Computed values

r²SCAN on HSE06 geometries run on HfO2 in Pca21, Ta on Hf's site next to Zr on Hf's site, charge -1, spin 1, about C1 symmetry, nucleus: Hf with 7 O at 2.05 to 2.22 Å, 3.46 Å from the atom with the most spin (remark: the electron may be partly the host's own) finished: net spin on the atom (in its Voronoi cell) = 0.015 electrons